First-principles data

When hexagonal Re6CoPd (P-6m2, #187) is calculated with DFT (r2SCAN), the total magnetic moment per atom is 0.03 Bohr magnetons per atom.
When monoclinic SrIn2TiF8 (P2/m, #10) is calculated with r2SCAN+U+rVV10, the electric field gradient V_zz at Sr is 6.84 ×10²¹ V/m², the electric field gradient asymmetry η at the strontium nucleus is 0.39, the Sr NQCC (absolute value) is 50.4 MHz, the highest nuclear quadrupole resonance frequency of strontium is 8.30 MHz, the electric field gradient V_zz at In is 7.80 ×10²¹ V/m² and the electric field gradient asymmetry η at the indium nucleus is 0.30.
When tetragonal Y5PtS4 (I4/mmm, #139) is calculated with DFT (r2SCAN), the ρλ figure of merit along the worst transport axis is 23.4 ×10⁻¹⁶ Ω m².
When hexagonal Zr10Bi3Sb3 (P-62m, #189) is calculated with DFT (r2SCAN), the intraband plasma frequency is 2.18 eV, the square root of the mean-square Fermi velocity is 2.32 ×10⁵ m/s, the ρλ is 27.6 ×10⁻¹⁶ Ω m², the lowest free-carrier plasma energy is 1.13 eV, the ω_p,max is 3.42 eV and the resistivity–mean free path product along the best axis is 12.5 ×10⁻¹⁶ Ω m².
We ran r2SCAN+rVV10 on RbKP3 (Fmmm) and found that its electron DOS effective mass is 1.1 m0, its effective conduction band density of states (300 K) is 2.7e+19 cm⁻³, its gap to the next-higher conduction band is 0.26 eV, its hole effective mass is 0.75 m0, its m*_DOS,h is 0.77 m0 and its valence band effective density of states N_v at 300 K is 1.7e+19 cm⁻³.
We ran r2SCAN+rVV10 on orthorhombic CaInBi (Cmcm, #63) and found that its total DOS at the Fermi energy calculated with SOC is 0.08 per eV per atom.
When CoBrF (C2/m) is calculated with r2SCAN+U+rVV10, the cell volume per atom is 18.3 A^3/atom.
We ran DFT (r2SCAN) on orthorhombic Ba6In2Sn (Immm, #71) and found that its nearest-neighbour spacing d(In–In) is 2.98 Å, its shortest Ba–In bond length is 3.57 Å and its shortest Ba–Sn bond length is 3.71 Å.
We ran r2SCAN+U on orthorhombic Sr2Fe2O5 (Fmmm, #69) and found that its stiffness matrix element C44 is 68.7 GPa, its stiffness matrix element C55 is 64.0 GPa and its stiffness matrix element C66 is 47.9 GPa.
We ran DFT (r2SCAN) on triclinic MgHgP2O7 (P-1, #2) and found that its electron DOS effective mass is 0.63 m0, its effective conduction band density of states (300 K) is 1.3e+19 cm⁻³, its gap to the next-higher conduction band is 1.29 eV, its hole effective mass is 3.6 m0, its m*_DOS,h is 5.6 m0 and its valence band effective density of states N_v at 300 K is 3.3e+20 cm⁻³.
We ran r2SCAN shifted to the HSE06 gap on LiCuHfSe3 (P21/m) and found that its refractive index at 589 nm at 33° to the c axis is 3.01, its refractive index at 589 nm in a direction 48° from the a axis is 3.40 and its refractive index for 589 nm light polarised parallel to the b-axis is 3.67.
When orthorhombic KBi3O4Cl2 (Cmcm, #63) is calculated with r2SCAN+SOC, the VB spin splitting is 0.00 meV, the valence-band spin-splitting strength α_v is 0.00 eV Å, the spin-splitting energy ΔE (CB) is 0.00 meV and the conduction-band spin-splitting coefficient α is 0.00 eV Å.